Calculated properties

1. Sr2Pd4GeAs3 (P-4m2): r²SCAN interband ε2 (0.5 eV) 65, interband ε2 (0.75 eV) 40, interband ε2 (1 eV) 29, interband ε2 (1.25 eV) 22, interband ε2 (1.5 eV) 16, interband ε2 (2 eV) 8.0
2. hexagonal HfNiP (P6_3/mmc, #194): r²SCAN interband ε2 (0.5 eV) 19, interband ε2 (0.75 eV) 13, interband ε2 (1 eV) 11, interband ε2 (1.25 eV) 17, interband ε2 (1.5 eV) 19, interband ε2 (2 eV) 13
3. V (Im-3m): r²SCAN interband ε2 (0.5 eV) 5.6, interband ε2 (0.75 eV) 7.3, interband ε2 (1 eV) 9.0, interband ε2 (1.25 eV) 8.8, interband ε2 (1.5 eV) 9.8, interband ε2 (2 eV) 20
4. tetragonal GaRh2Ta (I4/mmm, #139): r²SCAN interband ε2 (0.5 eV) 42, interband ε2 (0.75 eV) 33, interband ε2 (1 eV) 26, interband ε2 (1.25 eV) 20, interband ε2 (1.5 eV) 20, interband ε2 (2 eV) 22
5. SrAu3Si2 (C2/m): r²SCAN interband ε2 (3 eV) 9.4, interband ε2 (5 eV) 7.1
6. cubic IrTiVW (F-43m, #216): r²SCAN interband ε2 (3 eV) 24, interband ε2 (5 eV) 17
7. Ag3ZnGaAl (P21/m): r²SCAN interband ε2 (3 eV) 9.1, interband ε2 (5 eV) 3.2
8. tetragonal CaHfPt2 (P4/mmm, #123): r²SCAN interband ε2 (0.5 eV) 46, interband ε2 (0.75 eV) 42, interband ε2 (1 eV) 36, interband ε2 (1.25 eV) 19, interband ε2 (1.5 eV) 13, interband ε2 (2 eV) 8.8
9. TaNb (Fd-3m): r²SCAN interband ε2 (3 eV) 19, interband ε2 (5 eV) 21
10. MnCoAs2 (P-3m1): r²SCAN interband ε2 (0.5 eV) 33, interband ε2 (0.75 eV) 32, interband ε2 (1 eV) 28, interband ε2 (1.25 eV) 25, interband ε2 (1.5 eV) 20, interband ε2 (2 eV) 20
11. rhombohedral CaY2Zn9 (R-3m, #166): r²SCAN interband ε2 (0.5 eV) 99, interband ε2 (0.75 eV) 55, interband ε2 (1 eV) 35, interband ε2 (1.25 eV) 24, interband ε2 (1.5 eV) 17, interband ε2 (2 eV) 9.4
12. SrRhIrSi2 (I-4m2): r²SCAN interband ε2 (3 eV) 11, interband ε2 (5 eV) 6.2